Q: What does r²SCAN give for cubic Ba4 Ga6 O12 S1 (I$\bar{4}$3m)?
A: The elastic constant (C11) is 102 GPa, the elastic constant (C12) is 65.7 GPa and the elastic constant (C44) is 33.1 GPa.

Q: What does r²SCAN give for monoclinic Au3 Cu4 Pd2 (C2/m)?
A: The elastic constant (C44) is 43.3 GPa, the elastic constant (C55) is 33.5 GPa, the elastic constant (C66) is 61.1 GPa, the elastic constant (C15) is 30.8 GPa, the elastic constant (C25) is -9.7 GPa and the elastic constant (C35) is -17.0 GPa.

Task: estimate the r²SCAN result for Zr2Ti2C3 (C2/m).
Answer: elastic constant (C46) -4.3 GPa

Q: What does r²SCAN give for orthorhombic Ir1 Pt2 Rh2 (Immm)?
A: The elastic constant (C11) is 518 GPa, the elastic constant (C12) is 221 GPa, the elastic constant (C13) is 173 GPa, the elastic constant (C22) is 448 GPa, the elastic constant (C23) is 228 GPa and the elastic constant (C33) is 466 GPa.